First-principles data

## rhombohedral NdLaH6 in R-3m, +0.75% biaxial strain parallel to (0001)
DFT (LDA) results
DOS within ~0.2 eV of E_F: 0.778 states/eV per atom
spin polarization P close to the Fermi level: 96.99 %
highest spin moment of any atom: 2.948 μ_B
elastic strain energy: 0.635 meV per atom
mean in-plane stress σ_∥ (positive = tensile): 1.682 GPa

## delafossite CuAlO2 in R-3m
revTPSS results
calculated E_g^dir: 2.531 eV